r2SCAN+rVV10 on rescaled rev-vdW-DF2 geometries run on substitutional N impurity at a lattice site 4.4 Å beneath the (110) surface of Mo, N relaxes off the site (remark: the same calculation in rev-vdW-DF2 missed its lab check on pure metals) finished: ΔE_sub (N from NH3(g) − 3/2 H2(g), Mo to Mo(s)) = 2.60 eV
RPBE on rescaled rev-vdW-DF2 geometries run on substitutional Mg impurity at a lattice site 4.2 Å beneath the (0001) surface of Ru (remark: the same calculation in rev-vdW-DF2 missed its lab check on pure metals) finished: E_sub (Mg replacing Ru, solid Mg and Ru as references) = 0.61 eV